{"compound": "NbAu", "space_group": "Cmme", "method": "SevenNet-l3i5 (machine-learned potential)", "remark": "doubtful: it relaxed to a cell whose proportions differ from the given one's by over 8%", "energy of formation [eV/atom]": -0.14}
{"compound": "ordered GeS0.5Se0.25Te0.25", "space_group": "R3m, rhombohedral", "system": "(11-20) facet, d_slab = 3.9 Å", "method": "hybrid DFT (HSE06)", "surface energy [J/m2]": 0.12}
{"compound": "Mn8Co", "space_group": "I4/mmm, tetragonal", "method": "DFT (r2SCAN)", "remark": "not the ground state; doubtful", "lowest optical phonon at the zone centre (negative if imaginary) [cm⁻¹]": 122.6}
{"compound": "CaP4", "space_group": "P21/c, monoclinic", "method": "DFT-PBEsol", "calculated band gap [eV]": 0.25}
{"compound": "Mg2Sc2RhAg3", "space_group": "I4/mmm, tetragonal", "method": "DFT (r2SCAN)", "volume [Å³/atom]": 18.1}
{"compound": "Ca2BN2F", "space_group": "Pnma, orthorhombic", "system": "point defect Si_B, 1-in-8 replacement", "method": "DFT-PBEsol", "substitution energy [eV]": 2.95}
{"compound": "Cs2RbI3", "space_group": "Immm, orthorhombic", "method": "hybrid DFT (HSE06)", "energy of formation [eV/atom]": -1.74}
{"compound": "Ga2SSeTe", "space_group": "Cc", "system": "(010) surface, 10.3 Å film", "method": "DFT (LDA)", "ionization energy [eV]": 5.28}
{"compound": "ordered Mg0.125Zn0.875O", "space_group": "C2/m, monoclinic", "system": "neutral point defect V_O (site 2 of 4), cell size N_atoms = 48", "method": "HISS", "calculated widest gap near the Fermi level [eV]": 2.464, "calculated gap between filled and empty levels [eV]": 2.464}
{"compound": "Fe2Zn2OTe3", "space_group": "P2221", "system": "neutral O vacancy, 32-atom cell", "method": "PBEsol+DMFT", "largest lasting moment of a d shell in the paramagnet [μB]": 2.364, "largest instantaneous moment of a d shell [μB]": 2.628}
{"compound": "FePdP", "space_group": "P4/nmm", "method": "DFT-PBEsol", "elastic constant C33 [GPa]": 365.4, "elastic constant C44 [GPa]": 37.52, "Poisson's ratio (Hill average)": 0.366, "longitudinal speed of sound in a polycrystal [km/s]": 5.781, "transverse speed of sound in a polycrystal [km/s]": 2.659, "elastic Debye temperature [K]": 386.1}
{"compound": "Ti2NbSi6", "space_group": "C222, orthorhombic", "system": "point defect As_Si (14-fold site), 1-in-24 replacement", "method": "DFT (r2SCAN)", "lattice constant a [Å]": 4.752, "lattice constant b [Å]": 8.204, "lattice constant c [Å]": 6.573, "mean distance from the doped site to its 14 nearest neighbours [Å]": 2.858, "change in volume per atom [%]": 0.387}
{"compound": "tetragonal BaTiO3", "system": "point defect Hf_Ti, 1-in-8 replacement", "lab value": "undoped BaTiO3 (tetragonal, P4mm): band gap = 3.2 eV", "method": "rVV10", "calculated widest gap near the Fermi level [eV]": 2.007, "calculated gap between filled and empty levels [eV]": 2.007}
{"compound": "Ti3Cu", "space_group": "P4/mmm", "system": "neutral Cu-on-Ti antisite (next to 4 Cu and 8 Ti), 32-atom cell, Cu-rich", "method": "optB88-vdW", "remark": "doubtful: it includes the strain energy of another functional's geometry", "defect formation energy [eV]": 0.32}
{"compound": "Y4C5", "space_group": "Pbam, orthorhombic", "system": "point defect Ge_C (site 3 of 3), 1-in-20 replacement", "method": "SOGGA", "density of states within about 0.4 eV of the Fermi level [states/eV per atom]": 0.327}
{"compound": "Cu2ZnGaTe4", "space_group": "I-42m, tetragonal", "method": "DFT (r2SCAN)", "lattice constant a [Å]": 5.956, "lattice constant c [Å]": 12.16}
{"compound": "Ta3V2CN4", "space_group": "P-6m2, hexagonal", "system": "neutral point defect v_C, cell size N_atoms = 40", "method": "rMS-RPBEl", "density of states within about 0.4 eV of the Fermi level [states/eV per atom]": 0.358}
{"compound": "CoPt4", "space_group": "R-3m", "system": "(10-11) surface, 4.7 Å film", "method": "DFT-PBEsol", "work function [eV]": 5.69}
{"compound": "Zr2Ta3Ge4", "space_group": "P21/c, monoclinic", "system": "(010) facet, d_slab = 10.4 Å", "method": "DFT (r2SCAN)", "mean distance to the nearest neighbour [Å]": 2.635, "distance between the film's outermost nuclei [Å]": 9.139, "shortest distance between two atoms [Å]": 2.513}
{"compound": "TiRu3RhAl3", "space_group": "P4mm, tetragonal", "system": "point defect Hf_Ti, 1-in-4 replacement", "method": "r2SCAN+rVV10", "density of states within about 0.4 eV of the Fermi level [states/eV per atom]": 0.509}
{"compound": "Ba2LaTi2O7", "space_group": "I4/mmm, tetragonal", "system": "neutral point defect H_i, cell size N_atoms = 24", "method": "DFT (r2SCAN)", "density of states within about 0.4 eV of the Fermi level [states/eV per atom]": 0.151}
{"compound": "Sc2PdCu2", "space_group": "I4/mmm, tetragonal", "system": "(110) facet, d_slab = 11.6 Å", "method": "hybrid DFT (HSE06)", "calculated band gap [eV]": 0.00}
{"compound": "Zr2VC", "space_group": "P63/mmc, hexagonal", "system": "(11-20) facet, d_slab = 8.0 Å", "method": "MACE-MPA-0 (machine-learned potential)", "remark": "doubtful: the cell, or its vacuum, may be too small for this result", "surface energy [J/m2]": 1.47}
{"compound": "Nb14ZnSn", "space_group": "P4/mmm, tetragonal", "system": "point defect Zr_Nb (site 1 of 5), 1-in-28 replacement", "method": "hybrid DFT (HSE06)", "density of states within about 0.4 eV of the Fermi level [states/eV per atom]": 0.860}
{"compound": "Au3SnSb2", "space_group": "I4/mmm, tetragonal", "method": "PET-MAD-S 1.6 (machine-learned potential)", "remark": "without LO-TO splitting", "top optical phonon [cm-1]": 133}
{"compound": "matlockite-type BaFI", "space_group": "P4/nmm, tetragonal", "system": "(100) facet, d_slab = 11.5 Å", "method": "DFT (r2SCAN)", "remark": "doubtful: it includes the strain energy of another functional's geometry", "surface energy [J/m2]": 0.38}
{"compound": "Ir2CoZn", "space_group": "P4mm, tetragonal", "system": "(110) facet, d_slab = 7.6 Å", "method": "BEEF-vdW", "density of states within about 0.2 eV of the Fermi level [states/eV per atom]": 1.130, "spin polarisation near the Fermi level [%]": -35.04, "largest spin moment on one atom [μB]": 1.583}
{"compound": "CoCu3Al4", "space_group": "P4/mmm, tetragonal", "system": "(110) facet, d_slab = 8.2 Å", "method": "MACE-MPA-0 (machine-learned potential)", "surface energy [J/m2]": 1.19}
{"compound": "Ca4Ag4Te4ICl3", "space_group": "Cm", "method": "r2SCAN+D3(BJ)", "volume [Å³/atom]": 28.4}
{"compound": "YScAg4", "space_group": "P4/mmm, tetragonal", "system": "(110) facet, d_slab = 10.1 Å", "method": "hybrid DFT (HSE06)", "remark": "doubtful: it includes the strain energy of another functional's geometry", "surface energy [J/m2]": 1.06}
{"compound": "Fr3K2AgSb2", "space_group": "R-3m, rhombohedral", "method": "DFT (r2SCAN)", "mean electron mass [m_e]": 0.16}
{"compound": "La2ScGe2", "system": "(100) film, thickness t ≈ 8 Å (ordered-cell indices), Lu substitution at the outermost La sites", "method": "r2SCAN+SOC", "work function [eV]": 3.31}